Computed values

Within (RPA+rSE)@PBEsol//r2SCAN+rVV10, the reaction 1/2 H2(g) → H(surface) on H/Ge(100), coverage 12.5 H nm⁻², adsorbed on the clean p(2×2) buckled-dimer reconstruction (surface area of 1.28 nm² per cell) (remark: r2SCAN+rVV10 missed its lab check on metals; a rebuilt layer, which a real surface needn't reach) is found to have a mean reaction energy (from zero up to this coverage) of -0.26 eV.

An O atom (bonded to 1 Ga and 3 Zn; 3.73 Å from the defect) at interstitial H (charge -1; as H on metal; nearest metals Zn at 1.7 Å, Zn at 1.8 Å, Ga at 2.5 Å, Zn at 3.1 Å and Ga at 3.3 Å) in non-crystalline Ga-Zn oxide of metal composition Ga:Zn = 1:1 was studied in r2SCAN meta-GGA (remark: not checked against measurements; a learned potential made the glass; usually not the lowest form at this charge; without the cell's charged background, about 0.2 eV higher per unit of positive charge; with the core hole its sign may differ), where its initial-state O 1s binding-energy shift (relative to its element's mean in the defect-free film) equals -0.19 eV and its initial-state O 1s binding-energy shift (relative to the same atom without the defect) equals -0.17 eV.

Within ωB97M-V//ωB97X-D3(BJ), the polar dissociation of an isolated SnHBr molecule to SnBr⁺ and H⁻ by electron impact (remark: not checked against measurements) is found to have a thermochemical threshold energy at 0 K of 8.83 eV.

Within DD-PBE0 on HSE06 geometries, the V_Zn–N_O complex in wurtzite ZnO (charge -2, spin 1/2, about Cs symmetry, nucleus: O with 4 Zn at 1.95 to 2.03 Å, 3.12 Å from the atom with the most spin, mean of 2 alike) is found to have an isotropic ¹⁷O hyperfine coupling a of -2.09 MHz, an axial ¹⁷O hyperfine coupling b (A∥ = a + 2b) of -1.39 MHz, a quadrupole coupling eQVzz/h of ¹⁷O of 0.69 MHz and a net spin on the atom (in its Voronoi cell) of 0.005 electrons.